Relaxed structures from a DFT study of the aqueous cleavage of the Hf-O bond of Hf(OH)3-OHf(OH)3 (a cluster model of HfO2) by F⁻; 6 further explicit waters

They can include metastable forms and fragments. Learned potentials proposed many of the starting structures.

The reactants' complex (1 F, 18 H, 2 Hf and 13 O atoms, charge -1, singlet), relaxed in B3LYP-D4 in a continuum of water:
34
pbc="F F F"
O -0.828 2.524 -1.811
Hf -0.851 0.477 -1.784
O -2.833 0.243 -2.13
O -0.275 0.182 -3.695
O -0.396 -1.61 -1.348
Hf 0.346 -2.737 0.372
O 1.913 -1.405 0.406
O 0.228 -4.287 -0.933
O 0.98 -3.835 1.883
F -0.248 2.084 2.013
O -1.343 -2.03 1.292
O 1.401 0.098 2.801
O -1.373 0.458 0.394
O 1.742 2.845 0.521
O -1.74 3.797 0.506
O 1.267 0.708 -1.029
H 0.006 3.011 -1.862
H -3.494 0.285 -1.426
H -0.044 -0.649 -4.131
H 2.831 -1.686 0.527
H 0.503 -5.167 -0.639
H 1.274 -4.442 2.567
H 1.604 -0.072 -0.497
H -1.442 -2.177 2.244
H 1.576 -0.394 1.972
H 0.792 0.825 2.538
H 0.983 2.635 1.132
H -1.423 -0.441 0.829
H -0.471 -2.161 -2.142
H 1.497 3.677 0.089
H -1.247 3.254 1.159
H -1.494 3.376 -0.351
H 1.482 1.528 -0.503
H -0.924 1.086 1.038

An intermediate (1 F, 18 H, 2 Hf and 13 O atoms, charge -1, singlet), relaxed in B3LYP-D4 in a continuum of water:
34
pbc="F F F"
O -1.43 3.314 -1.846
Hf -0.732 1.411 -2.073
O -2.544 0.719 -2.753
O 0.167 1.704 -3.871
O -0.197 -0.723 -1.875
Hf 0.449 -2.157 -0.354
O -1.094 -1.34 0.876
O 1.395 -3.058 1.212
O -0.765 -3.689 -0.886
F 1.826 -2.765 -1.714
O 1.678 -0.378 0.223
O 0.491 2.659 1.395
O -1.403 1.127 0.095
O -0.529 -0.937 3.45
O 1.642 0.494 2.783
O 1.146 1.774 -1.098
H -2.023 3.598 -1.139
H -2.74 -0.221 -2.864
H -0.318 1.65 -4.706
H -1.963 -1.762 0.811
H 2.039 -2.625 1.787
H -1.647 -3.854 -0.526
H 1.526 0.478 -0.306
H 1.756 -0.112 1.174
H 0.933 2.006 1.978
H 0.876 2.48 0.501
H -0.766 -1.141 2.498
H -1.312 0.175 0.43
H -0.419 -1.188 -2.696
H -0.33 -1.796 3.851
H 2.38 0.423 3.407
H 0.896 -0.048 3.158
H 1.884 2.096 -1.634
H -0.869 1.684 0.712

An intermediate (1 F, 18 H, 2 Hf and 13 O atoms, charge -1, singlet), relaxed in B3LYP-D4 in a continuum of water:
34
pbc="F F F"
O -0.862 3.663 -1.165
Hf -0.205 1.757 -0.757
O -2.381 1.068 -1.166
O 0.244 1.22 -2.687
O 0.042 -0.08 -0.033
Hf 0.439 -1.179 1.587
O -0.731 0.156 2.754
O 1.721 -2.492 0.588
O 1.185 -1.945 3.388
F -1.176 -2.385 1.28
O 2.166 0.346 1.728
O -2.483 -1.608 -1.129
O -1.158 2.185 1.286
O 1.616 -2.897 -2.032
O -0.509 -1.44 -3.041
O 1.661 2.263 -0.017
H -1.485 4.29 -0.779
H -3.079 1.473 -0.628
H 0.036 1.796 -3.436
H -0.64 0.242 3.712
H 2.279 -3.128 1.056
H 1.024 -1.539 4.25
H 2.042 1.147 1.126
H 2.421 0.677 2.602
H -2.502 0.075 -1.093
H -2.053 -1.899 -0.299
H 1.686 -2.744 -1.043
H -0.999 1.429 1.967
H -0.243 -0.492 -2.954
H 2.454 -2.575 -2.396
H -1.765 -1.642 -1.813
H 0.263 -1.948 -2.693
H 1.93 3.182 0.118
H -0.941 3.024 1.718

An intermediate (1 F, 18 H, 2 Hf and 13 O atoms, charge -1, singlet), relaxed in B3LYP-D4 in a continuum of water:
34
pbc="F F F"
O 1.972 1.47 -0.246
Hf 0.938 0.711 1.703
O -0.088 2.756 1.512
O 2.425 1.805 2.613
O -0.544 0.148 0.447
Hf -1.402 0.669 -1.312
O -1.702 -1.461 -2.137
O -3.361 0.436 -0.73
O 0.566 0.372 -2.118
F -1.903 1.285 -3.213
O -1.286 2.657 -0.749
O 1.936 -1.818 -1.138
O 0.007 0.282 3.462
O -0.314 -3.332 -0.928
O -1.391 -2.249 1.376
O 2.017 -1.032 1.479
H 1.517 1.08 -1.066
H 0.48 3.535 1.608
H 2.869 2.619 2.347
H -0.896 -2.395 2.195
H -3.914 -0.348 -0.83
H 0.715 0.567 -3.054
H 2.915 1.262 -0.32
H -1.596 3.402 -1.28
H 2.03 -1.545 -0.188
H 1.473 -1.051 -1.559
H 0.566 -2.873 -0.991
H -0.792 -0.263 3.476
H -0.577 2.846 0.622
H -0.648 -3.095 -0.03
H 2.89 -1.113 1.889
H -1.105 -1.344 1.065
H -2.619 -1.77 -2.189
H -1.176 -2.215 -1.717

An intermediate (1 F, 18 H, 2 Hf and 13 O atoms, charge -1, singlet), relaxed in B3LYP-D4 in a continuum of water:
34
pbc="F F F"
O 2.31 -3.702 0.257
Hf 1.741 -1.831 -0.166
O 2.785 -0.889 1.281
O 2.995 -1.341 -1.687
O 0.904 0.639 -0.438
Hf 0.252 2.274 1.352
O -0.508 0.541 2.283
O -1.613 2.344 0.406
O 1.047 3.588 0.014
F 2.098 1.654 2.007
O -0.069 3.566 2.86
O -2.198 -2.381 -0.208
O 0.009 -1.747 1.256
O -3.006 0.289 -0.455
O -0.903 0.133 -2.277
O 0.16 -2.21 -1.543
H 2.432 -4.417 -0.384
H 2.62 0.019 1.602
H 2.755 -1.391 -2.622
H -1.462 0.497 2.442
H -1.768 3.055 -0.233
H 1.067 3.596 -0.951
H 0.39 -2.749 -2.314
H -0.085 4.53 2.781
H -1.449 -2.41 -0.855
H -2.555 -1.468 -0.289
H -3.903 0.585 -0.669
H -0.86 -2.03 0.874
H 1.655 1.056 -0.891
H -2.526 1.089 -0.071
H -1.749 0.177 -1.779
H 0.185 0.571 -1.145
H -0.581 -0.799 -2.135
H -0.169 -0.837 1.696

The products' complex (1 F, 18 H, 2 Hf and 13 O atoms, charge -1, singlet), relaxed in B3LYP-D4 in a continuum of water:
34
pbc="F F F"
O -0.896 3.473 -1.311
Hf -0.668 1.503 -1.977
O -2.379 1.455 -3.063
O 0.571 1.92 -3.524
O -0.145 -0.526 -2.016
Hf 0.423 -1.685 1.964
O -1 -0.129 1.873
O -0.585 -2.162 -0.042
O 1.718 -3.299 1.572
F -0.869 -3.077 2.68
O 1.754 -0.452 0.919
O 0.581 -4.624 -0.452
O -1.992 0.798 -0.265
O 1.062 -1.197 3.829
O 0.221 3.847 1.053
O 0.911 1.596 -0.376
H -1.644 3.989 -1.641
H -3.246 1.221 -2.706
H 0.813 2.814 -3.798
H -0.956 0.565 2.546
H -0.419 -1.522 -0.814
H 2.631 -3.112 1.312
H 2.57 -0.802 0.536
H 1.248 0.773 0.126
H 1.07 -4.247 0.336
H 0.071 -5.371 -0.103
H -0.318 -3.059 -0.353
H -1.596 0.436 0.621
H 0.72 -0.773 -2.375
H 1.684 -0.481 4.015
H -0.266 3.884 0.18
H 0.861 4.573 1.022
H 0.837 2.335 0.272
H -2.766 1.335 -0.038

The products' complex (1 F, 18 H, 2 Hf and 13 O atoms, charge -1, singlet), relaxed in B3LYP-D4 in a continuum of water:
34
pbc="F F F"
O -2.121 3.058 -1.16
Hf -1.211 1.294 -1.64
O -2.56 0.908 -3.112
O 0.285 2.079 -2.829
O -0.618 -0.721 -1.686
Hf 0.17 -1.806 2.264
O -1.741 -1.528 1.405
O -0.187 -3.835 2.251
O 0.908 -1.716 0.142
F 2.141 -2.18 2.59
O 0.402 0.303 2.141
O 2.658 1.696 -1.724
O -2.393 0.541 0.118
O -0.32 -1.6 4.24
O 3.33 -0.64 -0.427
O 0.382 1.543 -0.071
H -2.891 3.214 -0.597
H -2.529 0.092 -3.629
H 0.18 2.082 -3.791
H -2.256 -2.294 1.12
H -1.039 -4.255 2.077
H 1.812 -1.348 -0.04
H 0.109 0.869 2.868
H 1.305 1.598 -0.393
H 1.841 1.883 -2.272
H 3.174 2.515 -1.707
H 0.294 -1.333 -0.576
H -2.135 -0.316 0.65
H -1.236 -1.401 -1.988
H -0.274 -0.751 4.698
H 3.774 -0.375 0.393
H 3.131 0.206 -0.894
H 0.387 1.044 0.835
H -2.77 1.176 0.744

The reactants' complex (1 F, 18 H, 2 Hf and 13 O atoms, charge -1, singlet), relaxed in B3LYP-D4 in a continuum of water:
34
pbc="F F F"
O 0.82 3.482 -1.423
Hf 0.466 1.623 -0.744
O -1.567 1.602 -1.276
O 1.007 0.477 -2.375
O -0.079 -0.045 0.484
Hf 0.51 -2.081 0.801
O -0.067 -1.791 2.719
O 1.481 -3.802 1.054
O 1.2 -1.942 -1.395
F -1.223 0.866 2.634
O 2.516 -1.056 1.026
O -1.243 -2.801 0.033
O -0.086 2.665 1.248
O -3.27 1.291 0.904
O -2.367 -1.018 -1.852
O 2.386 1.295 0.069
H 0.776 4.381 -1.078
H -1.904 2.263 -1.897
H -0.558 2.058 1.904
H -0.508 -0.952 2.948
H 2.29 -4.319 1.111
H 0.718 -2.543 -1.983
H 2.556 -0.102 0.633
H 3.304 -1.531 0.723
H 0.394 0.439 -3.124
H -1.303 -3.675 -0.377
H -2.708 1.415 0.102
H 1.139 -1.025 -1.824
H -0.59 0.239 1.288
H -2.612 1.115 1.614
H -2.075 -0.102 -1.635
H -1.957 -1.597 -1.17
H 3.177 1.699 -0.312
H -0.622 3.47 1.171
